Computed values

V5Zr4 in I4/mmm (spins ferromagnetic) was studied in PBEsol, where its energy of formation equals 0.15 eV per atom. Within PET-OMat-S (machine-learned potential), Ca6Cd2N in Fm-3m is found to have an energy of formation of -0.45 eV per atom. C10H8ClNO2S in P-1 was studied in mBEEF (remark: doubtful: it includes the strain energy of another functional's geometry), where its energy of formation equals -0.15 eV per atom. Within BEEF-vdW, Pt3Se7TeTi in Cm (remark: doubtful: it relaxed to a cell whose proportions differ from the given one's by over 8%) is found to have an energy of formation of -0.48 eV per atom. LiInO2 in R-3m was studied in optPBE-vdW, where its energy of formation equals -1.80 eV per atom. Within MACE-MPA-0 (machine-learned potential), C3Pb4Si in P-6m2 (remark: doubtful: it includes the strain energy of another functional's geometry) is found to have an energy of formation of 1.73 eV per atom. N2S7 in P-1 was studied in r²SCAN+D3(BJ), where its energy of formation equals 0.25 eV per atom. Ca2CoNPt in P4/mmm was studied in r²SCAN, where its energy of formation equals -0.72 eV per atom. MoSe8Sn2W in P3m1 was studied in rev-vdW-DF2, where its energy of formation equals -0.25 eV per atom. Within r²SCAN+SOC, V2CS in P63/mmc (remark: doubtful: it includes the strain energy of another functional's geometry) is found to have an energy of formation of -0.88 eV per atom. As4C2ClFLa2 in Pm was studied in N12, where its energy of formation equals -0.60 eV per atom. Cu2GeSSe2 in Cmc21 was studied in BEEF-vdW, where its energy of formation equals -0.26 eV per atom. In2LiSc in P4/mmm was studied in PBEsol, where its energy of formation equals -0.45 eV per atom. Ga3P4Sb in P3m1 was studied in PET-MAD-S 1.6 (machine-learned potential), where its energy of formation equals -0.22 eV per atom. Within LDA, GeSnC in I-4m2 (remark: doubtful: it includes the strain energy of another functional's geometry) is found to have an energy of formation of 0.75 eV per atom. C5Nb4Ti in R-3m was studied in PBEsol, where its energy of formation equals -0.71 eV per atom.